At the HSE06 hybrid DFT level, Ge on C's site next to N on C's site in C (space group Fd-3m) (in its lowest form at each charge) shows a minimum principal component of the elastic dipole tensor, charge state +1, Fermi level at the valence band maximum (positive for expansion) of 28.3 eV, a P2 (principal elastic dipole components ordered P1 ≤ P2 ≤ P3, positive = expansive), q = +1, EF = E_VBM of 31.3 eV and a P1 in the +1 charge state for EF = Ev (elastic dipole principal values ordered P1 ≥ P2 ≥ P3, positive for dilatation of the crystal) of 31.3 eV.
According to r2SCAN meta-GGA, Ti substituting for Si at the coincidence interface of tetragonal MoSi2(110) with Ta-terminated WC-type TaN(0001) (substituting for Si 3.4 Å from the interface plane, one solute atom per 0.71 nm², matched at 4:9 surface cells, rotated by 0.1°, TaN strained by 2.8% and 2.5%) (remark: not checked against measurements; an idealized interface, with no sites tried inside the TaN) has a bulk-to-segregation-site energy difference for the solute, substitutional in bulk MoSi₂ as reference (negative = exothermic segregation) of -0.28 eV.
At the PBEsol ΔSCF on r2SCAN+rVV10 geometries level, a Cl atom (bonded to Al; one of 2 alike) of intact adsorbed AlCl3 on bare (100)-oriented germanium surface with asymmetric dimers in a primitive (2×2) pattern (θ = 0.78 nm⁻²) (remark: not checked against measurements) shows a Cl 2p3/2 core-level shift (CLS) from the line of Cl bound to Al in gas-phase AlCl₃ of -2.86 eV.
According to LAK on r2SCAN geometries, an O atom (bonded to 3 Ga and 1 Zn; 3.63 Å from the defect) at an O vacancy (charge 0; the missing O was bonded to 2 Ga and 2 Zn; nearest metals Ga at 1.3 Å, Zn at 1.8 Å, Zn at 2.0 Å, Ga at 2.4 Å and Ga at 3.2 Å) in amorphous In-Ga-Zn oxide (In:Ga:Zn = 1:2:1) (remark: such values missed their lab check; a learned potential made the glass; includes a lasting rearrangement of the glass) has a ¹⁷O quadrupole coupling C_Q (eQV_zz/h) of 3.34 MHz.
According to r2SCAN meta-GGA, the Ga–vacancy pair in face-centered cubic Au (at the lowest point of the migration energy curve) (remark: a rival form or path lies close; the same calculation in PBEsol missed its lab check) has an algebraically smallest eigenvalue of Pij, the elastic dipole tensor (positive if the crystal expands) of -9.3 eV, an intermediate eigenvalue of the elastic dipole tensor (positive for lattice expansion) of -8.8 eV and a P1 (elastic dipole principal values ordered P1 ≥ P2 ≥ P3, positive for dilatation of the crystal) of -8.8 eV.
According to r2SCAN+rVV10, copper cluster (n = 4) on a bare IrO₂(110) substrate (no reaction with the surface) (remark: this method missed its lab check; may include a change of the surface itself; the thin slab distorts) has a relative energy of the upright or heaped isomer with respect to the flat-lying isomer of 1.33 eV.
At the RPBE level, an ordered alloy with Cd substituting for 1 of 16 Ru atoms in Ru (space group P6₃/mmc) (neutral Ru₁₅Cd supercell, space group P-6m2, uniaxial tension along [0001], all other stress components relaxed) shows a true axial stress σt under 15% tensile strain of 26.8 GPa and a true axial stress σt under 17.5% tensile strain of 26.3 GPa.
According to DFT-LDA, Ca/Nb co-substituted Pca2₁ HfO₂ (Ca on 6.25% of cation sites, Nb on 12.5% of cation sites) (no applied stress, one SQS realization with cell contents Hf₂₆Nb₄Ca₂O₆₄) (remark: linear only in small fields) has a mean strain-clamped static permittivity, electronic plus ionic of 23.9, a static dielectric constant along the long a axis at fixed strain of 20.8, an ε22(0), electronic plus ionic, at fixed strain of 27.8 and a static dielectric constant along the polar c axis at fixed strain of 23.0.